Relaxed structures from a DFT study of these cases:
- O on C's site with added H near the interface of nitrided SiO2 on the polar faces of 4H-SiC
- O on C's site near the interface of nitrided SiO2 on the polar faces of 4H-SiC

They can include metastable forms and reference structures, such as a clean host or a free molecule. Learned potentials proposed many of the starting structures, and made any amorphous part.

A periodic cell (C82H4N13O63Si122, charge +2, net moment 1 μB), relaxed in r2SCAN:
284
Lattice="11.0972 0 0 -0.4268 11.089 0 -0.4669 -0.38 26.8402" pbc="T T T"
C 7.976 0.721 0.53
C 2.018 2.079 0.7
C 6.329 6.532 0.741
C 3.271 7.297 0.669
C 0.209 7.958 0.665
C 10.119 2.959 0.778
C 1.207 5.078 0.846
N 4.998 1.396 0.914
N 8.376 8.808 0.891
N 5.401 9.588 0.859
N 2.445 10.274 0.937
N 10.537 10.991 0.891
N 7.084 3.626 0.964
N 4.184 4.304 0.963
N 9.24 5.844 1.002
Si 7.1 10.035 1.237
Si 1.569 0.351 1.339
Si 9.713 1.158 1.28
Si 6.675 1.919 1.333
Si 3.748 2.607 1.338
Si 5.025 7.885 1.269
Si 1.989 8.591 1.328
Si 10.044 9.318 1.286
Si 4.137 10.783 1.343
Si 0.754 3.352 1.396
Si 8.767 4.15 1.413
Si 5.832 4.792 1.423
Si 2.934 5.525 1.413
Si 8.046 7.099 1.397
Si -0.166 6.261 1.451
C 1.571 0.405 3.24
C 9.67 1.15 3.188
C 6.702 1.871 3.234
C 3.709 2.615 3.241
C 4.984 7.79 3.186
C 1.986 8.519 3.227
C 10.128 9.259 3.212
C 7.121 10.046 3.179
C 4.138 10.75 3.237
C 0.737 3.363 3.265
C 8.822 4.104 3.286
C 5.849 4.847 3.292
C 2.874 5.584 3.284
C -0.127 6.309 3.305
C 7.972 7.075 3.274
Si 0.276 1.642 3.835
Si 8.827 10.51 3.832
Si 6.267 0.158 3.871
Si 3.291 0.896 3.858
Si 8.397 2.369 3.876
Si 5.423 3.108 3.882
Si 2.445 3.848 3.89
Si 10.535 4.582 3.901
Si 7.55 5.344 3.91
Si 4.576 6.078 3.893
Si 1.582 6.803 3.897
Si 9.685 7.557 3.896
Si 6.694 8.317 3.852
Si 3.707 9.028 3.857
Si 0.719 9.773 3.874
C 0.268 1.657 5.716
C 8.826 10.494 5.745
C 6.256 0.145 5.785
C 3.297 0.903 5.756
C 8.405 2.357 5.779
C 5.437 3.109 5.775
C 2.441 3.851 5.779
C 10.535 4.595 5.783
C 7.555 5.337 5.794
C 4.576 6.075 5.785
C 1.579 6.811 5.792
C 9.687 7.559 5.785
C 6.689 8.293 5.765
C 3.706 9.014 5.768
C 0.733 9.793 5.816
Si 1.575 0.481 6.265
Si 9.688 1.119 6.376
Si 6.701 1.866 6.409
Si 3.738 2.628 6.382
Si 0.721 3.374 6.375
Si 8.827 4.093 6.396
Si 5.853 4.836 6.411
Si 2.873 5.575 6.403
Si -0.135 6.32 6.402
Si 7.977 7.059 6.409
Si 4.993 7.789 6.413
Si 2.014 8.524 6.424
Si 10.107 9.278 6.403
Si 7.116 10.007 6.399
Si 4.116 10.734 6.407
O 1.551 0.802 7.948
C 9.733 1.087 8.27
C 6.701 1.85 8.303
C 3.747 2.611 8.266
C 0.72 3.382 8.265
C 8.823 4.08 8.272
C 5.852 4.82 8.303
C 2.882 5.54 8.285
C -0.144 6.309 8.281
C 7.979 7.04 8.305
C 4.994 7.771 8.31
C 2.023 8.433 8.319
C 10.107 9.244 8.295
C 7.111 9.996 8.299
C 4.061 10.724 8.322
Si 2.041 2.192 8.821
Si 7.991 0.622 8.94
Si 4.984 1.355 8.95
Si 10.096 2.839 8.866
Si 7.129 3.584 8.935
Si 4.157 4.325 8.944
Si 1.16 5.112 8.888
Si 9.265 5.796 8.933
Si 6.277 6.539 8.947
Si 8.392 8.759 8.945
Si 3.309 7.228 8.963
Si 0.29 7.997 8.959
Si 5.407 9.485 8.959
Si 10.503 10.907 9.007
Si 2.479 10.036 9.109
H 0.956 10.352 9.186
C 2.034 2.017 10.675
C 10.082 2.827 10.713
C 1.167 5.093 10.748
C 7.991 0.623 10.835
C 4.995 1.345 10.84
C 7.139 3.586 10.828
C 9.274 5.792 10.834
C 6.278 6.531 10.841
C 8.418 8.767 10.837
C -0.121 -0.101 10.875
C 4.147 4.306 10.85
C 3.288 7.243 10.871
C 0.288 8.009 10.867
C 5.423 9.47 10.857
C 2.471 10.183 10.96
Si 0.728 3.315 11.141
Si 8.863 4.058 11.446
Si 1.599 0.368 11.527
Si 9.699 1.147 11.465
Si 6.702 1.865 11.455
Si 3.704 2.576 11.454
Si 5.865 4.808 11.488
Si 2.847 5.517 11.504
Si -0.12 6.261 11.503
Si 7.99 7.035 11.45
Si 4.992 7.734 11.512
Si 1.994 8.45 11.54
Si 10.117 9.258 11.504
Si 7.127 9.989 11.474
Si 4.175 10.711 11.518
C 0.754 3.298 12.866
C 6.691 1.871 13.32
C 8.005 7.045 13.309
C 9.73 1.162 13.352
C 3.69 2.589 13.361
C 8.909 4.036 13.359
C 5.91 4.817 13.395
C 2.832 5.482 13.436
C -0.119 6.234 13.449
C 4.978 7.708 13.426
C 1.977 8.455 13.405
C 10.12 9.298 13.401
C 7.12 9.997 13.357
C 4.158 10.698 13.391
C 1.603 0.399 13.5
Si 0.364 1.823 13.912
Si 8.41 2.352 13.949
Si 2.22 3.717 13.898
Si -0.364 4.363 13.902
Si 7.668 5.318 13.94
Si 6.269 0.152 13.985
Si 3.344 0.874 14.031
Si 5.425 3.116 14.004
Si 9.681 7.567 13.98
Si 6.707 8.25 13.994
Si 3.694 8.966 13.963
Si 8.809 10.544 13.972
Si 4.558 5.949 14.072
Si 1.572 6.709 14.117
Si 0.725 9.722 14.1
C 0.742 3.284 15.193
O 7.96 5.438 15.548
H 6.717 8.243 15.473
O 3.645 0.967 15.649
O 8.398 2.192 15.583
O 3.495 8.927 15.58
O 8.562 10.739 15.599
N 6.314 0.412 15.717
O 4.558 5.677 15.704
N 9.507 7.764 15.683
N 5.374 3.102 15.756
N 0.742 9.412 15.837
N 1.641 6.777 15.883
Si 7.936 0.757 16.228
Si 5.064 1.465 16.321
H 0.721 3.263 16.281
Si 2.141 8.421 16.326
Si 8.993 6.304 16.453
O 10.368 5.429 16.701
Si -0.622 8.766 16.724
Si 5.015 4.495 16.752
Si 0.616 6.238 17.203
O 6.13 5.17 17.724
O 0.034 7.67 17.736
O 7.931 0.877 17.801
O 3.909 3.931 17.831
O 8.231 6.76 17.768
O 2.599 8.404 17.847
O 9.755 9.682 17.84
O 4.915 1.527 17.931
Si 6.877 6.349 18.543
O 1.165 5.642 18.624
O 5.963 7.679 18.692
O 0.287 0.639 18.828
Si 3.993 2.598 18.771
O 2.518 1.986 18.977
Si 10.012 10.465 19.231
Si 7.627 0.387 19.306
O 6.031 10.345 19.334
Si 2.477 8.849 19.385
O 2.082 10.416 19.38
Si 1.725 0.733 19.578
Si 5.543 8.838 19.75
O 9.008 -0.247 19.811
O 7.436 5.816 19.953
Si 0.687 6.371 20.039
O 3.956 8.772 20.015
O 10.147 6.22 20.126
O 1.437 7.829 20.11
O 7.416 1.738 20.161
O 4.628 2.839 20.226
O -0.373 9.794 20.562
Si 8.809 5.53 20.765
O 8.932 3.904 20.884
O 6.243 8.445 21.147
O 1.415 0.854 21.178
Si 7.925 2.719 21.359
O 1.2 5.639 21.397
Si 5.129 2.633 21.745
Si 0.207 10.661 21.829
O 6.553 3.389 21.926
O 5.415 1.082 22.143
O 8.583 6.161 22.23
O 7.57 10.451 22.169
O 8.666 1.849 22.514
Si 6.594 9.218 22.504
O 10.521 0.027 22.776
O 3.988 3.143 22.759
O 1.259 9.895 22.801
Si 8.972 0.334 23
Si 1.304 5.789 22.993
O 5.284 9.81 23.24
O 2.363 6.931 23.435
Si 5.263 0.243 23.517
Si 7.731 6.64 23.491
O 7.329 8.189 23.469
O 1.831 4.39 23.579
O 6.401 5.727 23.669
O -0.084 6.157 23.732
O 3.706 0.235 23.876
Si 3.191 3.675 24.043
Si 2.024 10.366 24.153
O 8.629 0.026 24.575
O 4.588 7.333 24.733
O 6.129 0.874 24.761
O 4.202 4.695 24.798
Si 5.3 5.874 24.824
O 8.638 6.568 24.816
Si 2.992 7.547 24.774
O 2.557 9.07 24.947
O 1.491 0.14 25.124
O 2.656 2.544 25.075
Si 10.125 6.069 25.072
O -0.06 2.181 25.193
O 8.252 2.391 25.339
Si 7.589 0.883 25.483
O 9.977 4.494 25.458
Si 1.417 1.667 25.655
Si 9.723 2.93 25.792
O 2.514 6.716 26.119
O -0.281 7.179 26.112
O 6.14 5.88 26.209
H 0.789 4.709 26.596

A periodic cell (C82H4N13O63Si122, charge +3), relaxed in r2SCAN:
284
Lattice="11.0972 0 0 -0.4268 11.089 0 -0.4669 -0.38 26.8402" pbc="T T T"
C 8.004 0.709 0.537
C 3.291 7.272 0.648
C 2.04 2.063 0.704
C 6.35 6.514 0.73
C 0.238 7.934 0.653
C 10.144 2.944 0.787
N 5.429 9.575 0.849
N 5.025 1.384 0.91
C 1.227 5.051 0.86
N 8.403 8.792 0.883
N 2.472 10.262 0.935
N 10.563 10.977 0.897
N 7.11 3.614 0.963
N 4.208 4.288 0.958
N 9.262 5.83 1.003
Si 7.128 10.023 1.226
Si 1.595 0.339 1.338
Si 9.742 1.147 1.29
Si 6.701 1.907 1.329
Si 3.772 2.592 1.33
Si 5.05 7.875 1.256
Si 2.017 8.58 1.314
Si 10.068 9.304 1.278
Si 4.167 10.771 1.331
Si 0.775 3.324 1.415
Si 8.79 4.136 1.413
Si 5.854 4.776 1.417
Si 2.957 5.502 1.408
Si 8.072 7.086 1.391
Si -0.144 6.24 1.452
C 1.606 0.381 3.244
C 9.709 1.136 3.214
C 6.73 1.862 3.23
C 3.734 2.601 3.234
C 5.009 7.773 3.173
C 2.017 8.494 3.207
C 10.153 9.239 3.201
C 7.152 10.03 3.169
C 4.173 10.735 3.224
C 0.759 3.329 3.296
C 8.847 4.093 3.288
C 5.872 4.833 3.289
C 2.897 5.563 3.28
C -0.105 6.289 3.308
C 7.995 7.062 3.272
Si 3.328 0.88 3.845
Si 6.718 8.306 3.844
Si 3.736 9.016 3.843
Si 8.854 10.494 3.83
Si 6.303 0.148 3.855
Si 0.322 1.602 3.883
Si 8.422 2.362 3.876
Si 5.443 3.096 3.879
Si 2.47 3.829 3.895
Si 10.559 4.562 3.911
Si 7.571 5.333 3.908
Si 4.597 6.064 3.886
Si 1.607 6.783 3.888
Si 9.708 7.544 3.898
Si 0.745 9.745 3.851
C 3.352 0.88 5.732
C 8.854 10.48 5.742
C 6.309 0.141 5.763
C 0.339 1.581 5.823
C 8.429 2.358 5.773
C 5.447 3.1 5.775
C 2.461 3.833 5.783
C 10.56 4.571 5.795
C 7.571 5.333 5.794
C 4.591 6.065 5.778
C 1.601 6.788 5.783
C 9.709 7.555 5.795
C 6.709 8.285 5.758
C 3.733 9.004 5.754
C 0.761 9.736 5.769
Si 1.682 0.354 6.285
Si 9.687 1.104 6.39
Si 6.719 1.866 6.401
Si 3.745 2.606 6.388
Si 0.751 3.341 6.393
Si 8.843 4.091 6.398
Si 5.865 4.828 6.408
Si 2.89 5.56 6.399
Si -0.114 6.308 6.403
Si 7.995 7.056 6.409
Si 5.013 7.778 6.404
Si 2.036 8.497 6.398
Si 10.139 9.282 6.407
Si 7.147 9.995 6.394
Si 4.188 10.724 6.382
O 2.019 0.301 8.024
C 9.57 1.131 8.26
C 6.669 1.881 8.293
C 3.698 2.585 8.276
C 0.717 3.335 8.269
C 8.816 4.107 8.274
C 5.84 4.823 8.3
C 2.874 5.561 8.282
C -0.131 6.331 8.283
C 7.993 7.062 8.305
C 4.998 7.772 8.299
C 2.016 8.518 8.3
C 10.162 9.335 8.316
C 7.135 9.993 8.296
C 4.196 10.716 8.29
Si 7.912 0.638 8.938
Si 4.985 1.368 8.935
Si 1.996 2.087 8.897
Si 10.057 2.846 8.863
Si 7.121 3.6 8.935
Si 4.136 4.321 8.943
Si 1.164 5.103 8.888
Si 9.27 5.814 8.935
Si 6.277 6.545 8.943
Si 5.447 9.476 8.945
Si 2.54 10.185 8.91
Si 3.299 7.269 8.953
Si 0.301 8.045 8.965
Si 8.417 8.784 8.951
Si 10.739 -0.041 9.09
H 0.605 1.135 9.149
C 2.036 2.042 10.743
C 10.067 2.823 10.713
C 1.152 5.101 10.746
C 7.955 0.634 10.836
C 4.978 1.366 10.826
C 7.126 3.597 10.828
C 9.262 5.799 10.835
C 6.263 6.54 10.837
C 8.396 8.773 10.842
C 5.399 9.479 10.843
C 2.392 10.243 10.807
C -0.183 -0.127 10.933
C 4.133 4.321 10.85
C 3.268 7.267 10.856
C 0.262 8.018 10.865
Si 0.707 3.333 11.15
Si 1.553 0.383 11.526
Si 9.658 1.155 11.491
Si 6.676 1.88 11.459
Si 3.695 2.596 11.475
Si 8.847 4.066 11.451
Si 5.848 4.82 11.491
Si 2.83 5.536 11.499
Si -0.135 6.272 11.504
Si 7.972 7.041 11.454
Si 4.972 7.747 11.506
Si 1.966 8.494 11.484
Si 10.083 9.251 11.536
Si 7.097 9.999 11.476
Si 4.123 10.732 11.46
C 0.732 3.305 12.874
C 6.667 1.883 13.319
C 7.986 7.051 13.313
C 4.118 10.707 13.343
C 9.702 1.169 13.37
C 3.677 2.604 13.372
C 8.893 4.04 13.364
C 5.894 4.825 13.398
C 2.816 5.494 13.428
C -0.135 6.24 13.448
C 4.957 7.715 13.419
C 1.957 8.483 13.362
C 10.093 9.293 13.422
C 7.093 10.002 13.354
C 1.577 0.401 13.494
Si 0.34 1.833 13.921
Si 2.197 3.731 13.907
Si -0.383 4.376 13.92
Si 7.649 5.328 13.949
Si 3.666 8.981 13.941
Si 6.234 0.16 13.97
Si 3.316 0.883 14.024
Si 8.38 2.361 13.966
Si 5.403 3.128 14.02
Si 9.659 7.571 13.998
Si 6.682 8.258 13.998
Si 8.78 10.546 13.985
Si 4.537 5.959 14.08
Si 1.555 6.732 14.104
Si 0.701 9.73 14.102
C 0.725 3.292 15.203
H 6.69 8.249 15.476
O 3.619 0.965 15.637
O 8.361 2.19 15.595
O 7.95 5.44 15.553
O 3.472 8.947 15.555
O 8.526 10.735 15.607
N 6.277 0.409 15.701
O 4.538 5.674 15.707
N 9.488 7.764 15.696
N 5.355 3.104 15.765
N 0.728 9.414 15.832
N 1.635 6.794 15.865
Si 7.897 0.75 16.235
Si 5.035 1.464 16.322
H 0.708 3.269 16.291
Si 2.133 8.435 16.326
Si 8.984 6.301 16.465
O 10.368 5.431 16.686
Si -0.633 8.767 16.73
Si 5.002 4.498 16.767
Si 0.616 6.24 17.194
O 6.122 5.175 17.724
O 0.035 7.67 17.73
O 7.885 0.862 17.804
O 3.902 3.929 17.846
O 8.23 6.748 17.783
O 2.604 8.412 17.84
O 9.752 9.684 17.843
O 4.889 1.516 17.928
O 1.171 5.639 18.607
Si 6.874 6.342 18.561
O 5.964 7.673 18.71
O 0.283 0.638 18.837
Si 3.985 2.592 18.784
O 2.508 1.988 18.989
Si 10.01 10.464 19.24
Si 7.613 0.376 19.319
Si 2.474 8.846 19.384
O 6.019 10.335 19.359
O 2.078 10.412 19.378
Si 1.722 0.729 19.587
O 9.002 -0.251 19.808
Si 5.537 8.826 19.771
O 7.438 5.798 19.964
Si 0.693 6.358 20.031
O 3.947 8.758 20.022
O 10.154 6.199 20.116
O 1.432 7.82 20.098
O 7.414 1.731 20.168
O 4.638 2.817 20.231
O -0.375 9.788 20.568
Si 8.819 5.514 20.766
O 8.94 3.89 20.889
O 1.42 0.844 21.188
O 6.232 8.43 21.169
Si 7.933 2.707 21.366
O 1.215 5.624 21.385
Si 5.142 2.613 21.75
Si 0.213 10.649 21.836
O 6.56 3.376 21.936
O 5.431 1.064 22.157
O 8.606 6.151 22.231
O 7.582 10.434 22.171
O 8.675 1.834 22.519
Si 6.606 9.205 22.519
O 10.533 0.012 22.789
O 3.998 3.121 22.761
O 1.27 9.882 22.805
Si 8.982 0.319 23.001
Si 1.325 5.77 22.98
O 5.307 9.799 23.272
O 2.389 6.91 23.422
Si 5.279 0.232 23.533
Si 7.753 6.628 23.491
O 7.35 8.176 23.479
O 1.846 4.374 23.576
O 6.424 5.713 23.668
O -0.059 6.145 23.726
O 3.721 0.216 23.893
Si 3.205 3.659 24.042
Si 2.037 10.347 24.156
O 8.64 0.014 24.579
O 4.606 7.314 24.744
O 6.141 0.871 24.779
O 4.219 4.679 24.797
Si 5.319 5.855 24.817
O 8.662 6.55 24.819
Si 3.01 7.528 24.761
O 2.562 9.045 24.95
O 1.508 0.119 25.136
O 2.671 2.533 25.082
Si 10.149 6.049 25.062
O -0.041 2.162 25.198
O 8.273 2.383 25.349
Si 7.608 0.876 25.485
O 10.008 4.479 25.466
Si 1.436 1.65 25.656
Si 9.747 2.915 25.795
O 2.532 6.688 26.111
O -0.252 7.162 26.109
O 6.162 5.862 26.206
H 0.799 4.663 26.609

A periodic cell (C82H4N13O63Si122, charge +1), relaxed in r2SCAN:
284
Lattice="11.0972 0 0 -0.4268 11.089 0 -0.4669 -0.38 26.8402" pbc="T T T"
C 7.986 0.711 0.534
C 2.029 2.071 0.702
C 6.348 6.526 0.75
C 3.289 7.302 0.693
C 0.211 7.961 0.683
C 10.131 2.95 0.784
N 5.01 1.388 0.913
C 1.22 5.075 0.853
N 8.383 8.799 0.891
N 5.414 9.574 0.855
N 2.454 10.261 0.937
N 10.547 10.982 0.893
N 7.097 3.618 0.968
N 4.198 4.302 0.963
N 9.254 5.835 1.007
Si 7.109 10.019 1.244
Si 1.58 0.337 1.339
Si 9.726 1.146 1.286
Si 6.686 1.911 1.339
Si 3.763 2.605 1.337
Si 5.033 7.863 1.268
Si 1.996 8.564 1.327
Si 10.053 9.301 1.29
Si 4.148 10.765 1.338
Si 0.766 3.349 1.401
Si 8.78 4.145 1.419
Si 5.847 4.79 1.425
Si 2.948 5.53 1.417
Si 8.055 7.087 1.399
Si -0.154 6.263 1.457
C 1.584 0.398 3.242
C 9.678 1.141 3.193
C 6.714 1.864 3.237
C 3.723 2.612 3.238
C 4.997 7.783 3.193
C 1.993 8.514 3.237
C 10.134 9.255 3.218
C 7.132 10.037 3.183
C 4.154 10.737 3.228
C 0.748 3.356 3.272
C 8.834 4.096 3.292
C 5.862 4.842 3.295
C 2.885 5.578 3.291
C -0.116 6.303 3.313
C 7.986 7.069 3.278
Si 3.316 0.886 3.836
Si 0.284 1.632 3.83
Si 8.838 10.497 3.838
Si 6.281 0.147 3.87
Si 8.41 2.361 3.88
Si 5.438 3.104 3.882
Si 2.457 3.842 3.895
Si 10.546 4.579 3.907
Si 7.563 5.339 3.913
Si 4.588 6.073 3.897
Si 1.593 6.799 3.904
Si 9.695 7.552 3.903
Si 6.702 8.306 3.854
Si 3.716 9.014 3.854
Si 0.727 9.759 3.87
C 3.344 0.898 5.726
C 0.268 1.652 5.719
C 6.273 0.14 5.783
C 8.419 2.35 5.785
C 5.454 3.108 5.775
C 2.45 3.841 5.788
C 10.544 4.591 5.789
C 7.567 5.333 5.798
C 4.584 6.069 5.79
C 1.587 6.809 5.801
C 9.697 7.558 5.794
C 6.697 8.286 5.769
C 3.713 9.009 5.771
C 0.741 9.795 5.822
C 8.835 10.487 5.754
Si 1.613 0.492 6.189
Si 9.695 1.106 6.384
Si 6.713 1.86 6.41
Si 3.759 2.626 6.383
Si 0.726 3.37 6.382
Si 8.836 4.087 6.401
Si 5.864 4.835 6.414
Si 2.879 5.574 6.41
Si -0.129 6.319 6.407
Si 7.984 7.056 6.415
Si 4.998 7.786 6.415
Si 2.018 8.526 6.434
Si 10.111 9.276 6.423
Si 7.125 9.999 6.403
Si 4.137 10.728 6.401
H 1.855 1.435 7.474
C 9.761 1.072 8.277
C 6.718 1.845 8.304
C 3.789 2.632 8.274
C 0.715 3.381 8.275
C 8.83 4.07 8.277
C 5.862 4.824 8.306
C 2.881 5.549 8.293
C -0.144 6.304 8.287
C 7.975 7.028 8.311
C 4.988 7.773 8.312
C 2.004 8.461 8.335
C 10.084 9.219 8.32
C 7.109 9.989 8.304
C 4.06 10.732 8.314
O 1.467 -0.095 8.639
Si 2.08 2.242 8.829
Si 8.001 0.612 8.941
Si 4.999 1.356 8.948
Si 10.098 2.827 8.876
Si 7.133 3.582 8.938
Si 1.159 5.117 8.898
Si 9.262 5.789 8.938
Si 6.274 6.541 8.949
Si 4.171 4.344 8.951
Si 3.295 7.248 8.966
Si 0.276 7.992 8.97
Si 8.381 8.742 8.952
Si 5.396 9.49 8.954
Si 10.495 10.87 9.03
Si 2.425 10.111 9.051
C 2.033 2.029 10.68
C 10.079 2.814 10.721
C 7.986 0.616 10.837
C 4.99 1.343 10.837
C 7.134 3.58 10.832
C 1.162 5.09 10.756
C 9.267 5.783 10.84
C 6.27 6.528 10.845
C 8.403 8.757 10.846
C -0.138 -0.128 10.888
C 4.145 4.31 10.856
C 3.278 7.247 10.874
C 0.274 7.999 10.878
C 5.408 9.469 10.853
C 2.433 10.19 10.914
Si 0.723 3.314 11.144
Si 8.86 4.047 11.448
Si 1.581 0.365 11.511
Si 9.695 1.129 11.468
Si 6.697 1.857 11.452
Si 3.704 2.577 11.453
Si 5.864 4.805 11.49
Si 2.843 5.519 11.505
Si -0.127 6.254 11.507
Si 7.983 7.025 11.454
Si 4.984 7.733 11.508
Si 1.981 8.457 11.526
Si 10.102 9.245 11.517
Si 7.114 9.981 11.471
Si 4.147 10.706 11.494
C 0.745 3.294 12.869
C 6.682 1.865 13.319
C 7.995 7.036 13.316
C 9.72 1.153 13.357
C 3.683 2.585 13.361
C 8.901 4.029 13.364
C 5.903 4.812 13.4
C 2.824 5.48 13.438
C 4.967 7.705 13.426
C 1.966 8.457 13.398
C 10.106 9.286 13.413
C 7.107 9.991 13.356
C 4.139 10.692 13.374
C 1.591 0.394 13.494
C -0.128 6.228 13.456
Si 0.358 1.815 13.908
Si 8.402 2.342 13.946
Si 2.215 3.712 13.894
Si -0.371 4.356 13.902
Si 7.662 5.309 13.942
Si 6.255 0.143 13.97
Si 3.332 0.868 14.018
Si 5.418 3.109 13.997
Si 9.672 7.556 13.984
Si 6.697 8.244 13.99
Si 3.683 8.962 13.953
Si 8.798 10.534 13.971
Si 4.552 5.944 14.068
Si 1.566 6.706 14.109
Si 0.715 9.718 14.093
C 0.737 3.276 15.194
H 6.707 8.239 15.47
O 3.631 0.959 15.64
O 8.382 2.18 15.583
O 7.956 5.427 15.553
O 3.487 8.926 15.573
O 8.545 10.726 15.601
N 6.296 0.399 15.708
O 4.553 5.672 15.705
N 9.502 7.753 15.69
N 5.364 3.092 15.754
N 0.734 9.409 15.836
N 1.635 6.775 15.881
Si 7.917 0.744 16.219
Si 5.05 1.455 16.31
H 0.718 3.255 16.282
Si 2.134 8.419 16.319
Si 8.989 6.294 16.455
Si 5.008 4.486 16.746
O 10.364 5.422 16.712
Si -0.626 8.758 16.721
Si 0.614 6.235 17.201
O 6.122 5.158 17.724
O 0.031 7.666 17.739
O 7.912 0.863 17.794
O 3.904 3.923 17.832
O 8.225 6.749 17.772
O 2.594 8.405 17.842
O 9.751 9.673 17.842
O 4.901 1.513 17.923
Si 6.871 6.335 18.542
O 1.164 5.64 18.624
O 5.956 7.665 18.698
O 0.282 0.633 18.827
Si 3.988 2.587 18.765
O 2.51 1.981 18.976
Si 10.008 10.459 19.23
Si 7.618 0.376 19.3
O 6.026 10.331 19.338
Si 2.47 8.844 19.379
O 2.078 10.412 19.382
Si 1.72 0.728 19.577
O 9.003 -0.25 19.805
Si 5.537 8.825 19.753
O 7.43 5.799 19.952
Si 0.683 6.365 20.039
O 3.949 8.763 20.013
O 10.142 6.208 20.122
O 1.43 7.826 20.107
O 7.408 1.729 20.155
O 4.625 2.819 20.222
O -0.378 9.792 20.565
Si 8.805 5.516 20.762
O 8.929 3.889 20.878
O 1.41 0.853 21.177
O 6.233 8.434 21.151
Si 7.919 2.707 21.354
O 1.194 5.64 21.4
Si 5.126 2.622 21.743
Si 0.205 10.659 21.832
O 6.548 3.383 21.917
O 5.424 1.074 22.147
O 8.577 6.144 22.226
O 7.579 10.43 22.163
O 8.655 1.834 22.508
Si 6.597 9.204 22.508
O 10.52 0.026 22.777
O 3.982 3.131 22.752
O 1.26 9.893 22.799
Si 8.968 0.322 23
Si 1.297 5.785 23.001
O 5.295 9.806 23.246
O 2.357 6.923 23.442
Si 5.27 0.237 23.523
Si 7.728 6.618 23.494
O 7.333 8.171 23.465
O 1.828 4.38 23.57
O 6.396 5.711 23.663
O -0.094 6.144 23.733
O 3.711 0.23 23.869
Si 3.188 3.669 24.039
Si 2.032 10.356 24.153
O 8.623 0.011 24.572
O 4.592 7.323 24.714
O 6.133 0.869 24.766
O 4.202 4.684 24.788
Si 5.3 5.866 24.828
O 8.633 6.542 24.814
Si 2.994 7.53 24.788
O 2.572 9.063 24.937
O 1.5 0.131 25.122
O 2.656 2.535 25.068
Si 10.125 6.063 25.087
O -0.055 2.166 25.196
O 8.264 2.375 25.34
Si 7.595 0.872 25.494
O 9.983 4.479 25.458
Si 1.423 1.657 25.661
Si 9.731 2.92 25.801
O 2.518 6.712 26.121
O -0.289 7.158 26.118
O 6.143 5.864 26.205
H 0.8 4.711 26.603
